DFT results

monoclinic hafnium(IV) oxide (space group P21/c), defect pair of an O interstitial and Hf-site Sn, charge +1, spin 1/2, about C1 symmetry, nucleus: O with 1 O at 1.37 Å and 2 Hf at 2.16 to 2.55 Å, part of the defect and with the most spin
functional: r2SCAN on HSE06 geometries
Voronoi spin population of the atom: 0.497 electrons

zinc blende carborundum, defect pair of an interstitial H atom and Si-site P, 3C polytype, charge +1, spin 1/2, about C3v symmetry, nucleus: Si with 4 C at 1.86 to 1.92 Å, 2.66 Å from the atom with the most spin, mean of 3 alike
functional: HSE06 hybrid DFT
remark: this charge is never the stable one
Voronoi spin population of the atom: 0.033 electrons
atomic s spin population ρ_s (PAW sphere): 0.004 electrons
local p-channel spin population (PAW-sphere projection): 0.001 electrons
integrated d spin density inside the atomic PAW sphere: 0.010 electrons